Simulation summary

With r2SCAN on r2SCAN+rVV10 geometries, we obtain for a surface Ru atom (bonded to H and 9 Ru; 1.2 Å below the adsorbate-free surface's top heavy atom) beside the adsorbed product of the step H2O → OH* + H* (H2O dissociates at a bond to H) on Ru(0001) slab with an ordered (2×2) overlayer of O adatoms in threefold hcp positions (¼ monolayer) (surface coverage 0.99 nm⁻²) (remark: the product may have lower forms) a ground-state Bader charge of Ru of 0.05 e and a Q$_{Bader}$ of Ru (final state, incl. core-hole charge) of -0.25 e.
With optB88-vdW//r2SCAN+rVV10, we obtain for the reaction Hf(OtBu)4 → C16H35HfO4* + H* (by C-H scission; Hf(OtBu)4 = tetrakis(tert-butoxo)hafnium) at a full inhibitor layer of acetylacetone (enol) (bound by Hacac → C5H7O2* + ½ H2; 2.7 per nm²), less one molecule per cell, on bare W(110) (1.48 nm² cell) (remark: not checked against measurements) a transition-state energy relative to the separated reactants of -0.54 eV, an E$_{TS}$(inhibited) − E$_{TS}$(uninhibited), each at its best site of 1.81 eV and a final-state energy with products adsorbed, relative to reactants at infinite separation of -1.31 eV.